RS-DDH run on HgZn₅S₄Te₂ in R3, rhombohedral finished: computed widest DOS gap near the Fermi level EF = 1.677 eV, computed E_gap (HOMO-LUMO) = 1.677 eV
LDA run on Cd₃AsCl₂Br in Pm, monoclinic finished: computed widest DOS gap near the Fermi level EF = 0.778 eV, computed E_gap (HOMO-LUMO) = 0.778 eV
DD-r²SCANH run on ringwoodite (Mg₂SiO₄), Re_{Mg} center, 1 of 8 replaced (remark: doubtful) finished: computed widest DOS gap near the Fermi level EF = 4.001 eV [measured: undoped Mg2SiO4 (forsterite, Pnma): optical gap = 7.5 eV (single crystal, onset of absorption, possibly excitonic, band gap may be higher, optical transmission)]
GW (G0W0@PBEsol) run on Cu₂Al₂Se₃Te in C2, monoclinic finished: computed widest DOS gap near the Fermi level EF = 1.639 eV, computed E_gap (HOMO-LUMO) = 1.639 eV